Computed values

HISS gives an interstitial O atom near the interface of a SiO2 layer on Si(110) (depth 5.7 Å in a-SiO2 from interface 2, q = 0: 1 H and 1 O neighbours, q = -2: 1 H and 1 Si neighbours) (remark: one site in one model; a metastable level in HSE06; the defect moves or rebonds away from this site; the same calculation in HSE06 missed its lab check) an E(0/-1) − EV, with EV of Si of 1.29 eV.
TASK gives a complex of hydrogen with silicon-site nitrogen close to where Si3N4 meets (001)-oriented Si (located in Si, interface 1 at a distance of 2.1 Å) (remark: one site in one model; one charge is only metastable; includes a wider rearrangement of the stack; its depth differs with its charge; the same calculation in HSE06 missed its lab check) an E(0/-1) − EV, with EV of Si of 1.58 eV and an E(-1/-2) − EV, with EV of Si of 1.41 eV.
HSE06 predicts that interstitial H near the interface of ZrO2/SiO2 on Si(001) (0.7 Å into the amorphous SiO2 from interface 2, the first interface of SiO2 with ZrO2, bonded to 1 O at charge +1, bonded to 1 Zr at charge -1) (remark: one site in one model; one charge is only metastable; the H stays a proton, with its electrons on the stack's own atoms; this method missed its lab check) has an E(+1/0) − EV, with EV of Si of 2.61 eV, a (+1/0) charge transition level below the CBM of Si of -1.48 eV, a thermodynamic transition level ε(+1/0) relative to the valence band maximum of amorphous SiO2 of 6.13 eV, a trap depth below the conduction band of amorphous SiO2, +1/0 transition of 1.35 eV, a thermodynamic transition level ε(+1/0) relative to the valence band maximum of amorphous ZrO2 of 5.70 eV and a trap depth below the conduction band of amorphous ZrO2, +1/0 transition of -0.63 eV.
HISS predicts that near-interface V_O in a HfO2/SiO2/Si(001) heterostructure (0.1 Å on the a-SiO2 side of interface 3, the second one between SiO2 and HfO2, site bonded to 3 Hf atoms) (remark: one site in one model; the same calculation in HSE06 missed its lab check) has an E(+1/0) − EV, with EV of Si of 0.54 eV.
HISS gives W on the Si site near the interface of Si4O5N2 on Si(001) (site with 1 N and 3 O neighbors in amorphous Si4O5N2, 1.4 Å away from interface 2) (remark: one site in one model; includes a wider rearrangement of the stack; its rebonding leaves an atom further out short of a bond; the same calculation in HSE06 missed its lab check) an E(0/-1) − EV, with EV of Si of 0.94 eV.
HSE06 predicts that O interstitial near the interfaces of Hf0.5Zr0.5O2 on SiO2 on Si(001) (0.6 Å into Si, measured from interface 1, the upper (001) Si face in contact with SiO2, 2 Si bonds (q = 0), 2 Si bonds (q = -2)) (remark: one site in one model; one charge is only metastable; its rebonding leaves an atom further out short of a bond; the defect moves or rebonds away from this site; not converged with the cell's size; its depth differs with its charge; this method missed its lab check) has an E(0/-2) − EV, with EV of Si of 1.33 eV, a (0/-2) charge transition level below the CBM of Si of -0.20 eV, a thermodynamic transition level ε(0/-2) relative to the valence band maximum of amorphous SiO2 of 5.19 eV, a trap depth below the conduction band of amorphous SiO2, 0/-2 transition of 2.28 eV, a thermodynamic transition level ε(0/-2) relative to the valence band maximum of amorphous Hf0.5Zr0.5O2 of 4.43 eV and a trap depth below the conduction band of amorphous Hf0.5Zr0.5O2, 0/-2 transition of 0.88 eV.
HSE06 gives a complex of hydrogen with silicon-site phosphorus close to where HfO2 meets (001)-oriented Si (at a depth of 0.4 Å in Si, measured from interface 1 between its upper (001) face and HfO2) (remark: one site in one model; one charge is only metastable; the passivant doesn't stay bonded at the defect; includes a wider rearrangement of the stack; this method missed its lab check) an E(+1/0) − EV, with EV of Si of -0.32 eV, an E(0/-1) − EV, with EV of Si of 2.50 eV and an E(-1/-2) − EV, with EV of Si of -1.06 eV.
HISS gives a single Si vacancy in the near-interface region of Si2N2O on (001)-oriented Si (0.9 Å from interface 1 into the Si, bonds to 2 N and 2 Si) (remark: one site in one model; one charge is only metastable; a nearby site is lower; a lower state of another sort isn't counted; includes a wider rearrangement of the stack; its rebonding leaves an atom further out short of a bond; not converged with the cell's size; the same calculation in HSE06 missed its lab check) an E(-2/-3) − EV, with EV of Si of 1.65 eV.